DFT results

[HSE06 hybrid DFT] gallium(III) arsenide, defect pair of a substitutional Be impurity at the Ga site and a substitutional O impurity at the As site, charge -1, spin 1/2, about Cs symmetry, nucleus: As with 4 Ga at 2.44 to 2.46 Å, 2.46 Å from the atom with the most spin (remark: this charge is never the stable one): CQ(⁷⁵As) = 16.1 MHz, electric field gradient asymmetry parameter = 0.44, integrated spin magnetization in the atom's Voronoi volume = 0.064 electrons, site-projected net spin of s character (PAW sphere) = 0.005 electrons, PAW-sphere p spin population of the atom = 0.024 electrons, d-orbital spin population in the atom's PAW sphere = 0.002 electrons